Within HSE06, LaO12Y7(011) surface (I2_12_12_1, #24) (top layer O, then LaO, from the bulk band edges) is found to have an ionization energy of 5.49 eV.

C9H4MnN2O4(10-2) surface (P2_1/c, #14) (top layer OH, then H, from the bulk band edges) was studied in r2SCAN+rVV10, where its ionization energy equals 5.06 eV.